Computed values

Formula  Case  Functional  Remark  Core-level In 3d5/2 binding-energy shift (relative to the substrate's own line) [eV]  Initial-state part of the In 3d5/2 shift (relative to the substrate's own line) [eV]  Final-state (screening) part of the In 3d5/2 shift (relative to the substrate's own line) [eV]
bare bixbyite In2O3(111)  surface In atom (bonded to 5 O, and to N of the adsorbate; 1.0 Å below the adsorbate-free surface's top heavy atom; one of 2 alike) beside intact adsorbed HfCp(NMe2)3, coverage 0.56 per nm²  r2SCAN ΔSCF on r2SCAN+rVV10 geometries  its lab check passed, but had no case like this; at best metastable, as a reacted form is lower  0.11  0.12  -0.01